Computed values

At the DFT-PBEsol level, a neutral Fe vacancy in Fe2Co3 (I4/mmm) (25-atom cell) shows a mean radial shift ⟨Δr⟩ of the defect's first neighbours (negative if inward) of -0.049 Å and a largest displacement of a host atom of 0.070 Å.
According to DFT-r2SCAN, a neutral vacancy on the Fe sublattice in CaLaFe$_{2}$O$_{6}$ (R32) (40 atoms per supercell) has a mean radial shift ⟨Δr⟩ of the defect's first neighbours (negative if inward) of 0.171 Å and a largest displacement of a host atom of 0.345 Å.
At the DFT-r2SCAN level, a neutral Au-on-Sn antisite (site 3 of 3) in AuCu$_{6}$Sn$_{5}$ (P$\bar{6}$m2) (36 atoms per supercell) shows a mean radial shift ⟨Δr⟩ of the defect's first neighbours (negative if inward) of -0.090 Å and a largest displacement of a host atom of 0.276 Å.
At the DFT-PBEsol level, a neutral In-on-Bi antisite (site 2 of 2) in In$_{12}$SnBi$_{3}$ (P4/mmm) (32 atoms per supercell) shows a mean radial shift ⟨Δr⟩ of the defect's first neighbours (negative if inward) of -0.033 Å and a largest displacement of a host atom of 0.078 Å.
At the DFT-r2SCAN level, a neutral S-on-Sn antisite in SrSnS2F (P4/nmm) (40-atom cell) (remark: doubtful: the result may have an error that comes from the set-up or the analysis) shows a mean radial shift ⟨Δr⟩ of the defect's first neighbours (negative if inward) of -0.091 Å.
According to DFT-r2SCAN, a neutral vacancy on the Sn sublattice (next to 3 Ge and 1 Sn) in ordered Sn$_{0.25}$Si$_{0.25}$Ge$_{0.5}$ (Pm) (32 atoms per supercell) has a mean radial shift ⟨Δr⟩ of the defect's first neighbours (negative if inward) of -0.375 Å and a largest displacement of a host atom of 0.517 Å.
At the DFT-r2SCAN level, a neutral vacancy on the Ru sublattice (site 2 of 3) in Ti$_{2}$Ru$_{3}$Sb$_{2}$ (R3m) (28 atoms per supercell) shows a mean radial shift ⟨Δr⟩ of the defect's first neighbours (negative if inward) of -0.044 Å and a largest displacement of a host atom of 0.129 Å.
At the DFT-r2SCAN level, a neutral vacancy on the Na sublattice in Rb$_{2}$NaAlH$_{6}$ (Fm$\bar{3}$m) (40 atoms per supercell) shows a mean radial shift ⟨Δr⟩ of the defect's first neighbours (negative if inward) of 0.073 Å and a largest displacement of a host atom of 0.095 Å.
At the DFT-HSE06 level, a neutral vacancy on the O sublattice (site 3 of 3) in alpha-BiSeO$_{3}$Cl (24 atoms per supercell) shows a mean radial shift ⟨Δr⟩ of the defect's first neighbours (negative if inward) of -0.104 Å and a largest displacement of a host atom of 0.341 Å.
According to DFT-r2SCAN, a neutral Co-on-Ga antisite (12-fold site) in Zr$_{3}$Co$_{2}$Ga$_{4}$ (P$\bar{6}$) (27 atoms per supercell) (remark: doubtful) has a mean radial shift ⟨Δr⟩ of the defect's first neighbours (negative if inward) of -0.028 Å and a largest displacement of a host atom of 0.163 Å.
According to r²SCAN+D3(BJ), a neutral vacancy on the Te sublattice (site 4 of 6) in Sc$_{2}$BiSbTe$_{6}$ (Cm) (30 atoms per supercell) has a mean radial shift ⟨Δr⟩ of the defect's first neighbours (negative if inward) of 0.319 Å and a largest displacement of a host atom of 0.756 Å.
At the DFT-PBEsol level, a neutral vacancy on the Mg sublattice in MgAuSb (I$\bar{4}$m2) (24-atom supercell at -2% (001) epitaxial strain) shows a mean radial shift ⟨Δr⟩ of the defect's first neighbours (negative if inward) of 0.012 Å and a largest displacement of a host atom of 0.070 Å.
According to DFT-PBEsol, a neutral vacancy on the Cd sublattice (site 1 of 5) in Pb$_{2}$Cd$_{5}$Te$_{7}$ (P1) (28 atoms per supercell) has a mean radial shift ⟨Δr⟩ of the defect's first neighbours (negative if inward) of -0.323 Å and a largest displacement of a host atom of 0.816 Å.
According to DFT-r2SCAN, a neutral vacancy on the Cu sublattice in Ca$_{3}$Pt$_{3}$Cu (Cmcm) (42 atoms per supercell) has a mean radial shift ⟨Δr⟩ of the defect's first neighbours (negative if inward) of 0.019 Å and a largest displacement of a host atom of 0.042 Å.
According to DFT-r2SCAN, a neutral vacancy on the Ag sublattice (site 2 of 2) in AgH$_{2}$SO$_{5}$ (P$\bar{1}$) (36 atoms per supercell) has a mean radial shift ⟨Δr⟩ of the defect's first neighbours (negative if inward) of 0.189 Å and a largest displacement of a host atom of 0.862 Å.
At the r²SCAN+rVV10 level, a neutral Mo-on-Se antisite (site 4 of 4) in ordered W$_{0.5}$Mo$_{0.5}$Se$_{2}$ (R3m) (24 atoms per supercell) shows a mean radial shift ⟨Δr⟩ of the defect's first neighbours (negative if inward) of -0.055 Å and a largest displacement of a host atom of 0.067 Å.